{"compound": "4H-CSi", "system": "complex of Cl on the C site and C on the Si site, 4H polytype, charge 0, spin 1/2, on the hexagonal site of C and the quasi-cubic site of Si, about Cs symmetry, nucleus: Si with 4 C at 1.88 to 1.91 Å and 1 Si at 2.65 Å, 2.65 Å from the atom with the most spin, mean of 2 alike", "method": "PBEsol on HSE06 geometries", "site spin magnetisation (Voronoi-cell integration) [electrons]": 0.052}
{"compound": "initially bare tetragonal SrTiO3(001), TiO2-ended, after replacing 2.5 O per nm² by S", "system": "1.21 nm² cell", "method": "r2SCAN+rVV10", "remark": "a rebuilt layer, which a real surface needn't reach; from a provisional projection", "average ICOHP per S–Sr bond, added S bound to 1 Sr and 2 Ti [eV]": -1.12, "mean S-Sr bond order ICOBI for added S bonded to 1 Sr and 2 Ti": 0.17, "mean S-Ti ICOHP for added S bonded to 1 Sr and 2 Ti [eV]": -3.53, "mean ICOBI bond order per S–Ti bond for added S bonded to 1 Sr and 2 Ti": 0.77}
{"compound": "the reaction CH3C(O)O* + O* → CH2C(O)O* + OH* on Ir(100)", "method": "harmonic transition-state theory on rev-vdW-DF2", "remark": "this method missed its lab check on barriers; the barrier may be too low, as DFT didn't follow the whole path", "log10 of the reverse rate coefficient in s⁻¹ per surface site at 300 °C, for unit coverages of the reacting species": 2.7}
{"compound": "gaseous PH2(hmds)⁺", "system": "doublet, cation of: (bis(trimethylsilyl)amino)phosphine", "method": "ωB97X-D3(BJ)", "Hirshfeld charge q(P) [e]": 0.40, "Hirshfeld atomic charge of each terminal H bound to the P centre [e]": 0.06, "q_Hirsh(N(SiMe₃)₂) [e]": 0.48, "Hirshfeld atomic spin population of phosphorus": 0.51, "Hirshfeld spin population on each terminal H atom bonded to the central P": 0.05, "Hirshfeld spin population on the bis(trimethylsilyl)amido ligand": 0.39}
{"compound": "Ti_Ta in a-Ir45Ta55", "system": "arithmetic mean over sites", "method": "DFT (r2SCAN)", "remark": "a learned potential made the glass", "QB(Ti) [e]": 1.25, "V_Bader(Ti) [Å3]": 9.6, "magnetic moment on Ti [Bohr magnetons]": 0, "shortest Ti–X distance (X = any atom) [angstrom]": 2.57}
{"compound": "amorphous SiO2/amorphous InGaZnO4 heterostructure", "system": "O vacancy with added H and F (charge +2; 2.9 Å into the amorphous InGaZnO4 from the interface; nearest its centre are Zn at 0.9 Å, F at 1.5 Å and O at 1.7 Å) in a stack", "method": "PBEsol on HSE06 geometries", "remark": "atoms' shifts narrowly missed their lab check; one small model of the interface; includes a wider rearrangement of the stack", "initial-state contribution to the defect-induced Zn 2p binding-energy shift of an atom 0.9 Å from the defect's center [eV]": 0.17, "initial-state contribution to the defect-induced O 1s binding-energy shift of an atom 1.7 Å from the defect's center [eV]": 0.50, "initial-state contribution to the defect-induced O 1s binding-energy shift of an atom 2.0 Å from the defect's center [eV]": 0.38, "initial-state contribution to the defect-induced O 1s binding-energy shift of an atom 2.8 Å from the defect's center [eV]": 1.19, "initial-state contribution to the defect-induced O 1s binding-energy shift of an atom 2.9 Å from the defect's center [eV]": 0.39, "initial-state contribution to the defect-induced Zn 2p binding-energy shift of an atom 3.1 Å from the defect's center [eV]": 0.28}
{"compound": "diamond-cubic Ge", "space_group": "Fd-3m", "system": "C on Ge's site next to a vacancy of Ge, in its lowest form at each charge", "method": "DD-r2SCAN", "remark": "the spin is unsure", "acceptor ionization energy (-1/0) [eV]": 0.12, "∂(ε(0/-1) − E_VBM)/∂P [meV/GPa]": 0, "d[EC − ε(0/-1)]/dP [meV/GPa]": 48}
{"compound": "substitutional Cl on the Al site at the Σ3 (112)[1-10] symmetric tilt grain boundary of CsCl-type IrAl", "system": "solute coverage of one atom per 0.88 nm²", "method": "RPBE", "remark": "not checked against measurements", "lowest segregation energy, referenced to a substitutional site in bulk IrAl (negative values favour segregation) [eV]": -0.77}
{"compound": "polar o-Hf0.5Zr0.5O2 co-doped on the cation sublattice with Zn (6.25%) and W (6.25%)", "system": "mechanically free, single Hf14Zr14Zn2W2O64 SQS, monodomain, long axis as 1, polarization as 3, sign of P taken from the fluorite reference", "method": "DFT-LDA", "remark": "not checked against measurements", "elastic constant C11 [GPa]": 377, "elastic constant C22 [GPa]": 381, "elastic constant C33 [GPa]": 370, "elastic constant C23 [GPa]": 133, "elastic constant C13 [GPa]": 120, "elastic constant C12 [GPa]": 154}
{"compound": "bare Co(0001)", "system": "C atom (bonded to H and 2 C, and to Co of the surface; C-C 1.43 to 1.44 Å, C-surface Co 2.02 Å; one of 2 alike) of intact adsorbed PhSH, coverage 1.19 per nm²", "method": "PBEsol ΔSCF on r2SCAN+rVV10 geometries", "remark": "its lab check passed, but had no case like this; at best metastable, as a reacted form is lower", "C 1s binding energy (referenced to the Fermi level, calibrated to one measured line) [eV]": 284.44}
{"compound": "gaseous Pt(vtms)(CO)2⁻", "system": "doublet, anion of: dicarbonyl(vinyltrimethylsilane)platinum", "method": "ωB97X-D3(BJ)", "shortest center-to-ligand Pt-C distance [angstrom]": 1.906, "longest Pt–C distance from the central atom to a ligand [angstrom]": 2.134, "C–Pt–C interatomic angle [deg]": 112, "smallest C-Pt-vtms angle [degrees]": 124, "largest C-Pt-vtms angle [degrees]": 125}
{"compound": "W dissolved interstitially in low-k organosilicate glass (SiCOH) with two CH3 groups for every three Si", "system": "q = 0, ensemble mean over amorphous models, lowest-energy site in each", "method": "DFT (r2SCAN)", "remark": "not checked against measurements; the glass is a bond-switching model", "solution energy relative to bulk W [eV]": 4.97, "solution energy relative to a free tungsten atom [eV]": -2.96}
{"compound": "combined HF and H3O⁺ cleavage of the Si-O bond of Si(C2H5)(CH3)2-OSiH3, a cluster model of a silylated oxide or low-k film, in water", "system": "3 more waters included explicitly, 1 mol dm⁻³ etchant with its components already associated, proceeds directly with no adduct", "method": "B3LYP-D4/C-PCM", "remark": "this method missed its lab check", "free-energy increase ΔG at 25 °C between the two states identified by ωB97M-V as setting the barrier [kJ/mol]": 92.6}
{"compound": "zincblende AsGa", "system": "Pt at an interstitial site, charge +1, spin 1/2, about C1 symmetry, nucleus: As with 4 Ga at 2.45 to 2.46 Å, 3.77 Å from the atom with the most spin", "method": "hybrid DFT (HSE06)", "remark": "the isotropic part lacks core polarization; in a test radical the isotropic part was over 25% off the all-electron value", "⁷⁵As principal hyperfine coupling constant of smallest magnitude [MHz]": 16.9, "⁷⁵As hyperfine principal component A2 (ordered by magnitude) [MHz]": 17.5, "principal HFCC A(⁷⁵As), greatest in magnitude [MHz]": 36.1}
{"compound": "wurtzite ZnO with S on 4.17% of the anion sites", "system": "stress-free, Zn48O46S2 cell, uniform polarization reversal through the layered hexagonal structure", "method": "r2SCAN+rVV10", "remark": "this method missed its lab check; real films switch at far lower fields", "forward intrinsic coercive field (maximum-slope estimate from the switching path) [MV/cm]": 20.4, "intrinsic coercive field from max. dE/dP along the path, backward switching [MV/cm]": 20.5}
{"compound": "AlCl3* → AlCl2* + Cl* on Al-terminated Al3Ti(110) with 17.1 Al/nm² preadsorbed", "system": "1.4 nm² of surface per periodic cell", "method": "harmonic transition-state theory on r2SCAN+rVV10//rev-vdW-DF2", "remark": "the same calculation in rev-vdW-DF2 missed its lab check on clean surfaces' barriers; may be too fast, as any rise to the separated fragments isn't counted", "log₁₀ of the surface reaction probability per collision from the gas phase at 300 °C": 0.0}
{"compound": "w-AlN", "system": "complex of Mg on the Al site and Ca on the Al site, charge -1, spin 1/2, about Cs symmetry, nucleus: Al with 4 N at 1.87 to 1.90 Å, 4.5 Å from the atom with the most spin, mean of 2 alike", "method": "r2SCAN on HSE06 geometries", "²⁷Al nuclear quadrupole coupling constant (NQCC) [MHz]": 2.29, "site spin magnetisation (Voronoi-cell integration) [electrons]": 0.005}
{"compound": "splitting of chemisorbed SiCl3I into adsorbed SiCl2I and a chlorine adatom on Si-terminated Mo5Si3(110)", "method": "r2SCAN+rVV10//rev-vdW-DF2", "remark": "the same calculation in rev-vdW-DF2 missed its lab check; DFT didn't follow the whole path", "ETS − EIS, with the adsorbed reactant as initial state [eV]": 0.29, "transition-state energy referenced to the vapor-phase reactant [eV]": -0.36}
{"compound": "non-crystalline Al2O3 carrying 7.2 OH per nm² of surface", "system": "Ru atom (in a molecule with no bond to the surface; bonded to 10 C) of intact adsorbed (2,4-dimethylpentadienyl)(ethylcyclopentadienyl)ruthenium, adsorbed at an areal density of 0.90/nm²", "method": "HSE06 ΔSCF on r2SCAN+rVV10 geometries", "remark": "its lab check passed, but had no case like this; one small patch, and a learned potential made the glass; the surface is metastable, as it has a lower form; its calibration, in a metal, may not carry over; less sure for a transition metal in a compound", "Ru 3d5/2 core-level binding energy (CLBE, from the surface's pre-adsorption vacuum level, aligned to one measured peak) [eV]": 285.43}
{"compound": "amorphous indium gallium zinc oxide with an atomic ratio of In:Ga:Zn = 4:1:1", "system": "O atom (bonded to 2 In and 1 Ga; 3.96 Å from the defect) at interstitial H (charge -1; as a hydroxyl; nearest metals Ga at 2.4 Å, In at 2.7 Å, In at 2.7 Å, In at 2.9 Å and In at 3.1 Å)", "method": "DFT (r2SCAN)", "remark": "such values missed their lab check; a learned potential made the glass; metals trap two of the electrons, and in HSE06 such forms are almost never as stable as charge +1; includes a lasting rearrangement of the glass", "electric quadrupole coupling constant C_Q of the O-17 nucleus [MHz]": 4.57, "electric field gradient asymmetry parameter": 0.27}
{"compound": "glassy Ga2O3", "system": "O atom (bonded to 3 Ga at 1.89 to 1.90 Å), defect-free quenched configuration #7", "method": "HSE06 on r2SCAN geometries", "remark": "such values missed their lab check; a learned potential made the glass", "electric quadrupole coupling constant C_Q of the O-17 nucleus [MHz]": 5.95}
{"compound": "monoclinic HfO2", "system": "complex of Y on the Hf site and Nb on the Hf site, charge -1, spin 1/2, about C1 symmetry, nucleus: Nb with 7 O at 2.00 to 2.26 Å, part of the defect and with the most spin", "method": "PBEsol on HSE06 geometries", "remark": "transition-metal guests' couplings missed their lab check; much of the isotropic part may be the PAW potential's error; the PAW potential put a test molecule's isotropic part far off; the orbital term is left out, and may be large", "⁹³Nb Fermi contact hyperfine coupling a_iso [MHz]": -140}
{"compound": "stibnite (S3Sb2)", "system": "W at an interstitial site", "method": "r2SCAN+rVV10", "remark": "the spin is unsure; a lower state may be missing; this charge state isn't settled", "W site-projected magnetic moment inside the PAW augmentation sphere, defect charge +5 [Bohr magnetons]": 0.76, "W site-projected magnetic moment inside the PAW augmentation sphere, defect charge +3 [Bohr magnetons]": 2.02, "W site-projected magnetic moment inside the PAW augmentation sphere, defect charge -1 [Bohr magnetons]": 0.54}
{"compound": "H_i in a-In-Ge-O (In:Ge = 5:1)", "system": "q = +1, H attached to an O that binds In at 2.24 Å and 2.26 Å, with the second-nearest O 1.92 Å from H", "method": "DFT (r2SCAN)", "remark": "a learned potential made the glass; this method's wavenumbers just missed their lab check", "harmonic O-H stretching frequency [1/cm]": 3479, "R_O-H [angstrom]": 0.978, "Bader charge of the hydrogen atom [e]": 0.58}
{"compound": "amorphous In-Zn-O with In:Zn = 1:5", "system": "O atom (of those within 4 Å) whose 1s level changes most at an O vacancy (charge +2)", "method": "LAK with a full core hole on r2SCAN geometries", "remark": "such values missed their lab check; a learned potential made the glass; some sites aren't minima in HSE06; some sites include a lasting rearrangement of the glass", "onset energy E_onset of the O K absorption edge at 0.25 Mb (average of 25 site values, 1 eV broadening, calibrated against the measured ZnO peak) [eV]": 531.64, "minimum O K-edge absorption onset over 25 sites (cross-section threshold 0.25 Mb, 1 eV broadening, calibrated to the measured ZnO peak) [eV]": 530.14, "upper end of the range of oxygen K-edge onsets across 25 sites (defined at 0.25 Mb, 1 eV spectral broadening, energy axis calibrated with the measured ZnO peak) [eV]": 532.20, "1σ scatter of the O K-edge XAS onset over 25 sites [eV]": 0.42, "mean O K-edge onset energy of the 3 sites coordinated by 2 In and 2 Zn (at a cross section of 0.25 Mb, 1 eV broadening, aligned to the experimental ZnO peak) [eV]": 531.58, "mean O K-edge onset energy of the 11 sites coordinated by 1 In and 3 Zn (at a cross section of 0.25 Mb, 1 eV broadening, aligned to the experimental ZnO peak) [eV]": 531.50}
{"compound": "Q³ α-cristobalite SiO2(101) surface (4.9 SiOH nm⁻²)", "system": "band of the C-C stretch of CH bonded to two C and Hf (mixed with the bend of CH bonded to two C and Hf; the higher in wavenumber of 2 such; 4 modes per cell) at the reacting site after the step O-Hf(C5H5)2Cl* + H2O → O-Hf(C5H5)2(OH)* + HCl (earlier: HfCp2Cl2 binds at O-H and loses Cl as HCl), cell covering 1.6 square nanometres", "method": "DFT (PBEsol)", "remark": "another conformer than in r2SCAN+rVV10; the product may have lower forms", "average length of the bonds undergoing the stretching vibration [angstrom]": 1.418}
{"compound": "layer of atomic O on the Si/Ti-terminated C54-TiSi2(131) surface", "system": "axes a < b < c, 9.5 O atoms/nm²", "method": "r2SCAN+rVV10 on rescaled rev-vdW-DF2 geometries", "remark": "the same calculation in rev-vdW-DF2 missed its lab check on pure metals", "E_ads per O atom vs. gas-phase H2O − H2, negative when exothermic [eV]": -1.66}
{"compound": "single Ir atom adsorbed on the Al(111) surface at a biaxial tensile strain of 3%", "method": "r2SCAN+rVV10", "remark": "this method missed its lab check on metal adatoms; one such structure, met by chance", "adsorption energy of the atom from vacuum, after it has incorporated into or reconstructed the surface [eV]": -8.930}
{"compound": "amorphous indium gallium zinc oxide with an atomic ratio of In:Ga:Zn = 1:3:6", "system": "O atom (bonded to 1 In, 1 Ga and 2 Zn; to 1 In, 1 Ga and 1 Zn without the defect; 2.59 Å from the defect) at an O vacancy with one H 4.0 Å away (charge -1; as H on metal; the missing O was bonded to 2 Ga and 2 Zn; the metals nearest to the vacant site are Ga at 1.3 Å, Zn at 1.8 Å, Zn at 2.0 Å, Zn at 3.1 Å and Ga at 3.6 Å)", "method": "LAK on r2SCAN geometries", "remark": "such values missed their lab check; a learned potential made the glass; metals trap two of the electrons, and in HSE06 such forms are almost never as stable as charge +1; includes a lasting rearrangement of the glass", "electric quadrupole coupling constant C_Q of the O-17 nucleus [MHz]": -2.45}
{"compound": "amorphous Ga-Zn-O with Ga:Zn = 1:2", "system": "H atom (of a hydroxyl; nearest O at 0.969 and 2.42 Å; its O has Zn at 2.01 Å (which has 4 O), Zn at 2.04 Å (4 O), Zn at 2.05 Å (4 O)) at interstitial H (charge +1; as a hydroxyl; nearest metals Zn at 2.4 Å, Zn at 2.5 Å, Zn at 2.6 Å, Zn at 3.2 Å and Zn at 3.2 Å)", "method": "DFT (r2SCAN)", "remark": "such values missed their lab check, which had only other elements; a learned potential made the glass", "C_Q(²H) [MHz]": 0.293, "electric field gradient asymmetry parameter": 0.04}
{"compound": "reactant complex of the gas-phase oxidative addition Cu(hfac) + CH3OH → CuH(CH3O)(hfac)", "system": "singlet; hfac: hexafluoroacetylacetonate", "method": "r2SCAN-D4//ωB97X-D3(BJ)", "remark": "not checked against measurements", "relative enthalpy ΔH at 298 K (isolated reactants taken as zero) [kJ/mol]": -100.5}
{"compound": "bare CoSi2(111), ending in a Si-Co-Si trilayer", "system": "ordered monolayer of the amine C12H27N (R-NH2 → RNH2*, R = dodecyl)", "method": "r2SCAN+rVV10 on rev-vdW-DF2 geometries", "remark": "not checked against measurements; a small difference, which magnifies errors; at one density or more, not every molecule is bonded to the surface", "differential reaction energy per molecule from 3.28 to 4.10 molecules/nm² (negative = favorable) [eV]": -1.3, "differential reaction energy per molecule from 4.10 to 5.47 molecules/nm² (negative = favorable) [eV]": 0.5}